Calculated properties

* LiAlPb2O6 (P-31m): MACE-MPA-0 (machine-learned potential) (remark: without LO-TO splitting) highest phonon wavenumber at q = 0 (without LO–TO splitting) 660 1/cm
* Hg4ZnSeTe4 (#119): DFT (PBEsol) C44 21.95 GPa, Poisson's ratio (Voigt–Reuss–Hill average) 0.347, longitudinal wave velocity of the polycrystalline aggregate 2.953 km s⁻¹, shear sound speed (polycrystalline) 1.429 km s⁻¹, elastic-constant Debye temperature TD 150.5 K
* double perovskite Cs2NaYBr6, (001) in-plane biaxial strain of +0.8%: PBE0@PBE computed minimum direct energy gap 6.455 eV
* SrPtCl6 (R-3m), on the lattice of SrPtBr6: DD-RSH-CAM computed energy gap 5.04 eV